Within PET-OMat-S (machine-learned potential), a neutral Pt vacancy defect in Pd2Pt (space group I4/mmm, No. 139) (27-atom cell, Pt-rich growth conditions) is found to have a formation energy of 1.19 eV.